Calculated properties

Within r²SCAN+rVV10, a bilayer of H-WSTe (Te-W-S from the bottom) on H-WSTe (S-W-Te from the bottom) with its upper layer shifted 5/12 of the cell's long diagonal from AbA AbA stacking (sites lettered from the bottom, anions in capitals, AbA BcB is at 1/3) (remark: not checked against measurements) is found to have an energy relative to AbA BcB stacking of 6.95 meV per unit cell, an interlayer spacing between the facing atomic planes of 3.788 Å and an electrostatic potential step (vacuum above minus below) of -10.6 mV.

a bilayer of H-MoSeTe (Se-Mo-Te from the bottom) on H-MoSeTe (Te-Mo-Se from the bottom) with its upper layer shifted 5/12 of the cell's long diagonal from AbA AbA stacking (sites lettered from the bottom, anions in capitals, AbA BcB is at 1/3) was studied in r²SCAN+rVV10 (remark: not checked against measurements), where its energy relative to AbA BcB stacking equals 10.42 meV per unit cell, its interlayer spacing between the facing atomic planes equals 3.229 Å and its electrostatic potential step (vacuum above minus below) equals -43.2 mV.

a bilayer of H-MoSTe (Te-Mo-S from the bottom) on H-MoSTe (S-Mo-Te from the bottom) with its upper layer shifted 1/6 of the cell's long diagonal from AbA AbA stacking (sites lettered from the bottom, anions in capitals, AbA BcB is at 1/3) was studied in r²SCAN+rVV10 (remark: not checked against measurements), where its energy relative to AbA BcB stacking equals 37.48 meV per unit cell, its interlayer spacing between the facing atomic planes equals 4.039 Å and its electrostatic potential step (vacuum above minus below) equals -2.7 mV.